Calculated properties

hexagonal ScIrIn [P-62m, no. 189]; r2SCAN; imaginary part of the interband dielectric function at 3 eV 18; imaginary part of the interband dielectric function at 5 eV 11
monoclinic Pd8AgTe2 [C2/m, no. 12]; r2SCAN; imaginary part of the interband dielectric function at 3 eV 11; imaginary part of the interband dielectric function at 5 eV 4.9
rhombohedral Ba2IrPdGa6 [R-3m, no. 166]; r2SCAN; imaginary part of the interband dielectric function at 0.5 eV 53; imaginary part of the interband dielectric function at 0.75 eV 47; imaginary part of the interband dielectric function at 1 eV 30; imaginary part of the interband dielectric function at 1.25 eV 30; imaginary part of the interband dielectric function at 1.5 eV 27; imaginary part of the interband dielectric function at 2 eV 18
orthorhombic HfRu4Ga3 [Pmmm, no. 47]; r2SCAN; imaginary part of the interband dielectric function at 3 eV 16; imaginary part of the interband dielectric function at 5 eV 11